Calculated properties

HSE06@PBE predicts that Ge5HfN8 (No. 6) has a theoretical electronic band gap of 2.87 eV.